Simulation summary

Within RPBE ΔSCF on r2SCAN+rVV10 geometries, a surface Ta atom (bonded to 5 N, and to Cl of the adsorbate; 0.7 Å below the adsorbate-free surface's top heavy atom; one of 2 alike) beside intact adsorbed MoOCl4 on adsorbate-free cubic-phase TaN(100) with structural distortion (adsorption density 0.65 nm⁻²) (remark: its lab check passed, but had no case like this; the thin slab distorts; the surface is metastable, as it has a lower form; partly dissociated, with a bond stretched by over 18%; the slab is probably too thin, so it may be 0.4 eV off; at best metastable, as a reacted form is lower) is found to have a Ta 4f7/2 chemical shift referenced to the substrate's own Ta 4f7/2 line of 0.02 eV.